First-principles data

A Sn atom (in Cl3Sn; bonded to 3 Cl, and to Si of the surface) of reacted SnCl4 (split into Cl3Sn (on Si) and Cl (on Si)) on Si(100)-(2×1) with one OH and one H coadsorbed on each dimer in a non-alternating arrangement along the row (coverage 0.85 per nm²) was studied in r2SCAN ΔSCF on r2SCAN+rVV10 geometries (remark: not checked against measurements; the surface is metastable, as it has a lower form; other products may be lower), where its initial-state contribution to the Sn 3d5/2 core-level shift relative to Sn bonded to 4 Cl in gas-phase SnCl₄ equals -1.44 eV.